Computed values

## amorphous ternary oxide containing indium and zinc in a mole ratio of 1 to 5, O atom (bonded to 1 In and 3 Zn; 2.61 Å from the defect) at interstitial H (charge -1; as H on metal; nearest metals Zn at 1.6 Å, In at 2.1 Å, Zn at 2.6 Å, Zn at 3.2 Å and Zn at 3.2 Å)
LAK on r2SCAN geometries results
remark: such values missed their lab check; a learned potential made the glass; usually not the lowest form at this charge
C_Q(¹⁷O): -1.62 MHz

## H-Ge(110) surface with each top Ge atom singly terminated, etch step (*Ge)(*GeH)2GeH + HCl(g) → (*Ge)(*GeH)GeHCl + *GeH2 (HCl breaking the Ge-Ge chain bond), periodic slab with a lateral area of 1.36 nm²
HSE06-D3(BJ)//r2SCAN+rVV10 with a ωB97M-V cluster correction results
remark: not checked against measurements
energy of adsorption before reaction (negative = favourable): -0.14 eV
reaction energy from separated reactants to product: 0.34 eV